- potassium metaphosphate (P2_1/c, No. 14), barium-for-potassium substitution, reduced coordinates (0.31, 0.74, 0.9), position 4e: HSE06 transition level above valence band (+1/-1) 5.48 eV, transition level below conduction band (+1/-1) 1.56 eV
- orthorhombic CaZrO3 (Pnma), Cl on O's site, site 4c at 0.46 0.25 0.61, in the growth that favours it most: r2SCAN with HSE06 band edges (remark: further charges may be stable) formation energy with Fermi level in mid gap 0.38 eV
- Ti3As (P4_2/n, No. 86), (110) surface plane, Ti termination above Ti, TiAs, As, Ti and 2 Ti: r2SCAN outer atoms move out from slab middle (Ti) -0.29 Å
- Pd0.75Al0.25F3 (R-3c, No. 167), random mixed crystal: r2SCAN volume 12 Å³/atom
- HgMg2Te3 (Cc, No. 9), nickel-for-magnesium substitution, 4a (0, 0.08, 0): HSE06 transition level above valence band (0/-1) 1.32 eV, transition level below conduction band (0/-1) 0.75 eV
- Pt4Rh (I4/m, No. 87), (110) surface plane, a half layer of Rh termination above Pt: r2SCAN outer atoms move out from slab middle (Rh) -0.27 Å
- zircon (ZrSiO4), nitrogen-for-oxygen substitution next to a nitrogen-for-oxygen substitution: HSE06 (remark: N_O–N_O(+4) may not be converged; the host may rearrange around N_O–N_O(+4)) binding energy (positive if they attract) (N_O(+2) + N_O(+2) → N_O–N_O(+4)) 3.21 eV
- wurtzite-stannite HgCu2SiS4, fluorine-for-sulfur substitution, on the 4b lattice site at 0.22, 0.84, 0.14: r2SCAN with HSE06 band edges transition level above valence band (+1/-1) 1.42 eV, transition level below conduction band (+1/-1) 0.22 eV